{"compound": "SnO", "space_group": "#31", "system": "isolated sheet, 4 layers", "method": "PBE+D3(BJ)", "mean NN distance [Å]": 2.153, "distance between the outermost atomic planes [Å]": 19.97, "average layer spacing d_avg [Å]": 5.759}
{"compound": "ZnMg₂", "system": "(001)-oriented slab, about 14 Å thick, with In for the outermost Mg", "method": "GGA-PBEsol", "mean NN distance [Å]": 2.767, "distance between the outermost atomic planes [Å]": 12.16, "nearest-neighbor distance between a substituted site and the rest of the film [Å]": 2.943}
{"compound": "thortveitite-type Mg₂As₂O₇(110)", "system": "10.2 Å film", "method": "GGA-PBEsol", "mean NN distance [Å]": 1.761, "vertical distance between the film's topmost and bottommost nuclei [Å]": 9.514, "separation of the closest pair of atoms [Å]": 1.688}
{"compound": "wurtzite InSb(101̄0)", "space_group": "#186", "system": "12.2 Å film", "method": "GGA-PBE", "mean NN distance [Å]": 2.844, "vertical distance between the film's topmost and bottommost nuclei [Å]": 10.12, "separation of the closest pair of atoms [Å]": 2.792}
{"compound": "AlIn₂As₃(112̄0)", "space_group": "#156", "system": "6.4 Å film", "method": "GGA-PBE", "mean NN distance [Å]": 2.563, "vertical distance between the film's topmost and bottommost nuclei [Å]": 4.916, "separation of the closest pair of atoms [Å]": 2.449}
{"compound": "AlCuNi", "system": "(110)-oriented slab, about 12 Å thick, with Sn for the outermost Al", "method": "GGA-PBEsol", "mean NN distance [Å]": 2.436, "distance between the outermost atomic planes [Å]": 11.19, "nearest-neighbor distance between a substituted site and the rest of the film [Å]": 2.520}
{"compound": "Pt₂HfS₆", "space_group": "#12", "system": "isolated sheet, 2 layers", "method": "PBE+D3(BJ)", "mean NN distance [Å]": 2.413, "distance between the outermost atomic planes [Å]": 8.654, "average layer spacing d_avg [Å]": 5.412}
{"compound": "Fe₂SrAs₂(101)", "space_group": "#139", "system": "7.4 Å film", "method": "GGA-PBEsol", "remark": "doubtful", "mean NN distance [Å]": 2.426, "vertical distance between the film's topmost and bottommost nuclei [Å]": 5.633, "separation of the closest pair of atoms [Å]": 2.224}
{"compound": "TiSi₂", "system": "(001)-oriented slab, about 7 Å thick, with Al for the outermost Si", "method": "GGA-PBEsol", "mean NN distance [Å]": 2.535, "distance between the outermost atomic planes [Å]": 5.867, "nearest-neighbor distance between a substituted site and the rest of the film [Å]": 2.557}
{"compound": "β-Si₃N₄(0001)", "system": "5.8 Å film", "method": "GGA-PBEsol", "mean NN distance [Å]": 1.665, "vertical distance between the film's topmost and bottommost nuclei [Å]": 4.837, "separation of the closest pair of atoms [Å]": 1.614}
{"compound": "tetragonal TiSrO₃(100)", "system": "11.1 Å film", "method": "GGA-PBE", "mean NN distance [Å]": 1.999, "vertical distance between the film's topmost and bottommost nuclei [Å]": 10.40, "separation of the closest pair of atoms [Å]": 1.764}
{"compound": "Zn₂SeS(100)", "space_group": "#31", "system": "5.8 Å film", "method": "GGA-PBEsol", "mean NN distance [Å]": 2.300, "vertical distance between the film's topmost and bottommost nuclei [Å]": 4.288, "separation of the closest pair of atoms [Å]": 2.239}